optB88-vdW//rev-vdW-DF2 gives Al(CH3)2Cl on Al-terminated θ-CuAl2(001) with 6.8 preadsorbed CH3 per nm² (in-plane cell area 1.46 nm²) (remark: the same calculation in rev-vdW-DF2 missed its lab check on clean surfaces; the surface itself rearranges; it binds differently on the clean surface) a change in E_ads with respect to the pristine surface (positive = less strongly bound) of 0.70 eV.
r2SCAN+rVV10 gives Zr(NEtMe)4 adsorbed on bare Ge(100), with buckled dimers (p(2×2)) (0.39 intact molecules per nm²) a net charge of the adsorbed species by Bader partitioning of 0.13 e and an adsorption-induced change in vacuum level, ΔE_vac of -0.92 eV.